Simulation summary

Q: What does HSE06 give for Ba4Sr3CaBi4 intermetallic in No. 121 (remark: doubtful: the cell and its end members may not have kept one structure)?
A: The energy of mixing from BaCaBi and BaSrBi in the P4/nmm structure is 3.459 meV/atom.